amorphous InGaZnO4 (cooled at 3 K/ps), H atom (of a hydroxyl; nearest O at 0.991 and 1.74 Å; its O has Zn at 2.02 Å (which has 4 O), Ga at 2.16 Å (5 O), In at 2.32 Å (6 O)) at interstitial H (charge +1; as a hydroxyl; nearest metals Zn at 2.4 Å, Zn at 2.5 Å, In at 2.6 Å, Ga at 2.9 Å and In at 3.0 Å) by DFT (r2SCAN) (remark: such values missed their lab check, which had only other elements; a learned potential made the glass; includes a lasting rearrangement of the glass) → quadrupole coupling C_Q of ²H 0.218 MHz, field-gradient asymmetry η 0.05